LDA gives the (1 0 0) surface plane of tetragonal PtIrO4 (P-421m, tetragonal) (4.6 Å thick) a work function of 6.62 eV.

optB88-vdW gives the neutral Ti vacancy in trigonal TiZrHfN3 (P3m1, trigonal) (supercell of 24 atoms) a density of states within about 0.4 eV of the Fermi energy of 0.305 states/eV per atom.

SCC-DFTB (tight binding) gives hcp silver a density of states within about 0.4 eV of the Fermi energy of 0.340 states/eV per atom.

In the lab, SnO2 (P42/mnm) shows an ionisation energy of 8.6 eV. PBEsol predicts that the (1 0 0) surface plane of tetragonal rutile tin dioxide (7.2 Å thick) has an IP of 8.00 eV.

MACE-MPA-0 (machine-learned potential) predicts that the (11-20) surface of NiPt (R-3m) (6.8 Å film) has a γ_surf of 2.01 J/m^2.

LDA predicts that B3 aluminum phosphide has a V/N of 20.0 Å3/atom.

PBEsol predicts that the (1 1 0) surface plane of B2 AgSc (9.7 Å thick) has a work function of 3.69 eV.

PBE predicts that the (1 0 0) surface plane of monoclinic MoWSi4 (C2/m, monoclinic) (15.6 Å thick) (remark: doubtful: it includes the strain energy of another functional's geometry) has a γ_surf of 2.50 J/m^2.

r2SCAN gives substitutional Bi on the Fe site in tetragonal FeSrO2 (P4/mmm, tetragonal) (1 in every 8 substituted) a density of states within about 0.4 eV of the Fermi energy of 0.245 states/eV per atom, a degree of spin polarisation around EF of -58.71 %, a cell spin magnetic moment of 24.06 μB and a max. atomic spin moment ms of 3.534 μB.

PBEsol predicts that orthorhombic NiCu2O4 (Imma, orthorhombic) has a density of states within about 0.4 eV of the Fermi energy of 0.666 states/eV per atom.

PBEsol gives the (100) surface of Ni3Sn (Pmmn) (6.3 Å film) a nearest-neighbor distance averaged over all atoms of 2.529 Å, a film thickness (nucleus to nucleus) of 4.470 Å and a minimum nearest-neighbour distance of 2.497 Å.

PBEsol gives substitutional In on the Si site in orthorhombic zinc metasilicate (ZnSiO3) (Ibam, orthorhombic) (25% In substitution) a cell spin magnetic moment of 0.999 μB and a max. atomic spin moment ms of 0.205 μB.

LDA gives orthorhombic VTiSi4 (F222, orthorhombic) a density of states within about 0.4 eV of the Fermi energy of 0.353 states/eV per atom.

PET-OMat-S (machine-learned potential) gives PtAuSn3Ge5 (P1) a Voigt–Reuss–Hill shear modulus of 20.53 GPa, a Hill Young's modulus EH of 55.42 GPa, a maximum zone-centre phonon frequency ω_max of the modelled cell of 172.5 1/cm and an E_mix (ref. PtAuSn8 and PtAuGe8, both C222) of 10.89 meV per atom.

rev-vdW-DF2 predicts that a two-dimensional (2D) nanosheet of rhombohedral Sc2SeTe2 (R-3m, rhombohedral) (number of layers: 2) has an energy of cleavage of 0.35 J/m^2.

r2SCAN predicts that the (11-20) surface plane of trigonal BiBe2I (P3m1, trigonal) (10.3 Å thick) (remark: doubtful: the cells may differ in a second way, such as a distortion that only some of them made, so their differences needn't come from the stated change) has an electron affinity of 3.31 eV.

r2SCAN predicts that Co3Ag (I4/mmm) has a density of states within about 0.2 eV of the Fermi energy of 0.715 states/eV per atom, a mean carrier speed at the Fermi energy of 3.905 10⁵ m/s, a degree of spin polarisation around EF of -65.82 % and a max. atomic spin moment ms of 2.003 μB.

r2SCAN predicts that monoclinic Mo5Ti2 (C2/m, monoclinic) has a ΔHf of -0.11 eV per atom.

PBE+D3(BJ) predicts that trigonal MoW3S3Se5 (P3m1, trigonal) has a lattice parameter along the a axis of 3.230 Å and a length of lattice vector c of 25.08 Å.

PBEsol predicts that orthorhombic TiTaO4 (Cmmm, orthorhombic) has a density of states within about 0.4 eV of the Fermi energy of 0.492 states/eV per atom, a degree of spin polarisation around EF of 39.83 % and a max. atomic spin moment ms of 0.397 μB.

r2SCAN predicts that SrPt3O4 (Pm-3n) (remark: doubtful: it includes the strain energy of another functional's geometry) has a ΔHf of -1.23 eV per atom.

PBE predicts that W2MoSi3Ge3 (C2) has an average distance between Si and its 10 nearest neighbours of 2.688 Å and an average distance between Ge and its 10 nearest neighbours of 2.691 Å.

revTPSS predicts that a (100)-oriented slab of cesium bifluoride (CsHF2) (around 9 Å in thickness, indices relative to the ordered structure's axes) has a calculated band gap Eg of 6.67 eV.

SevenNet-0 (machine-learned potential) gives monoclinic Co8Nb3 (C2/m, monoclinic) (remark: without LO-TO splitting) an ω_max(Γ) of 228 1/cm.

PBEsol predicts that tetragonal Al4NiMo (I4/mmm, tetragonal) has a maximum zone-centre phonon frequency ω_max of the modelled cell of 424.3 1/cm.

In the lab, bulk WP (B31, Pnma) shows a band gap of 0 eV (a metal, no gap). PBEsol predicts that the (1 0 0) surface plane of tetragonal tungsten phosphide (WP) (I41md, tetragonal) (6.4 Å thick) has a calculated band gap Eg of 0.00 eV.

LDA gives hexagonal VPBr (P63mc, hexagonal) (remark: doubtful: it includes the strain energy of another functional's geometry) a ΔHf of -0.60 eV per atom.

r2SCAN gives the (010) surface of GeSiN2O (Cm) (8.9 Å film) (remark: doubtful: it includes the strain energy of another functional's geometry) a γ_surf of 2.04 J/m^2.

PBE gives a neutral P-on-Ga antisite (site 2 of 4) in Ga4Al2N3P3 (P3m1) (36-atom cell, from the pure elements) a defect formation energy of 0.71 eV.

LDA predicts that the neutral S vacancy (next to 3 Ti) in trigonal SnTiS4 (P-3m1, trigonal) (supercell of 24 atoms) (remark: doubtful: the moment doesn't fit the electron count, so bands are partly filled on this k-mesh) has a cell spin magnetic moment of 1.153 μB and a max. atomic spin moment ms of 0.332 μB.

rev-vdW-DF2 gives a two-dimensional (2D) nanosheet of rhombohedral carbon (C) (R-3m, rhombohedral) (number of layers: 3) an energy of cleavage of 0.34 J/m^2.

PBE predicts that the neutral Hf vacancy (site 1 of 2) in tetragonal Hf2GeSiO8 (I-4, tetragonal) (24-site supercell, all Δμ = 0 relative to the elemental phases) has a defect formation energy of 16.40 eV.